DFT (PBEsol) run on SrScPt2In (I-4m2), Cd substituting for In, 1 in 5 finished: electronic DOS in a window of about ±0.4 eV centered on the Fermi energy = 0.637 states/eV per atom
DFT (PBEsol) run on BaNiO3 (11-20) surface (#186), 8.4 Å thick film finished: electron affinity = 4.31 eV
hybrid DFT (HSE06) run on orthorhombic PbZrO3, sulfur dopant on an oxygen site (site 5 of 5), 1 out of 24 finished: lattice parameter a = 6.069 angstrom, cell length b = 11.99 angstrom, c-axis lattice parameter = 8.201 angstrom, mean dopant–neighbour distance over the 3 closest atoms = 2.653 angstrom, volumetric strain based on volume per atom = 4.006 %
DFT (PBEsol) run on Al4PAsSb2 (Cm), (010) surface, 6.2 Å film finished: electron affinity = 5.13 eV
DFT (PBEsol) run on Nb4NiP (101) surface (#124), 7.7 Å thick film finished: work function = 4.16 eV
DFT (r2SCAN) run on WPt2 (#63) finished: electronic DOS in a window of about ±0.2 eV centered on the Fermi energy = 0.408 states/eV per atom
DFT (PBEsol) run on TaPt4 (#87) (remark: without LO-TO splitting) finished: highest Γ-point phonon frequency = 157 cm^-1
DFT (r2SCAN) run on Ti2V3Al (Amm2) finished: mean Ti–neighbor distance (8 nearest neighbors) = 2.711 angstrom